With r²SCAN+U, we obtain for monoclinic K2SrNpO4 (P2/m, monoclinic) a magnetic moment per atom of 0.38 μ_B/atom.
Calculations on tetragonal YRh2Sb2 (P4/nmm, tetragonal) with r2SCAN yield a magnetic moment per atom of 0.07 μ_B/atom.